Calculated properties

hybrid DFT (HSE06) predicts that Sn on Si's site next to interstitial Cu in diamond cubic Si (Fd-3m) (net spin 0 μB at charge +1 and 1 μB at charge 0) (remark: depends on the cell's size; such values missed their lab check) has a relaxation energy (charge +1, from the geometry of charge 0) of 0.01 eV, a Huang Rhys factor (charge +1, from the geometry of charge 0) of 0.25, an effective phonon energy (charge +1, along the +1/0 configuration coordinate) of 31 meV, a relaxation energy (charge 0, from the geometry of charge +1) of 0.01 eV, a Huang Rhys factor (charge 0, from the geometry of charge +1) of 0.24 and an effective phonon energy (charge 0, along the +1/0 configuration coordinate) of 31 meV.
DFT (r2SCAN) predicts that a pair made of hafnium-site aluminum and hafnium-site aluminum (Al_{Hf}–Al_{Hf}) in monoclinic HfO2 (P21/c, no. 14) (overall spin moment 0 μB when the defect charge is 0, 1 μB when it is -1, metastable arrangement when it is -1) (remark: one charge is never the lowest (negative U); from an extrapolated curve; such values missed their lab check) has a relaxation energy (charge 0, from the geometry of charge -1) of 2.05 eV, a Huang Rhys factor (charge 0, from the geometry of charge -1) of 35, a relaxation energy (charge -1, from the geometry of charge 0) of 3.88 eV and a Huang Rhys factor (charge -1, from the geometry of charge 0) of 130.
hybrid DFT (HSE06) predicts that a pair made of carbon-site oxygen and a carbon-site vacancy (O_{C}–V_{C}) in 4H-SiC (P63mc, no. 186) (C_h–C_k site pair, M(q = +2) = 0 μ_B, M(q = +1) = 1 μ_B) (remark: such values missed their lab check) has a relaxation energy (charge +2, from the geometry of charge +1) of 0.55 eV, a Huang Rhys factor (charge +2, from the geometry of charge +1) of 13, an effective phonon energy (charge +2, along the +2/+1 configuration coordinate) of 39 meV, a relaxation energy (charge +1, from the geometry of charge +2) of 0.58 eV, a Huang Rhys factor (charge +1, from the geometry of charge +2) of 12 and an effective phonon energy (charge +1, along the +2/+1 configuration coordinate) of 43 meV.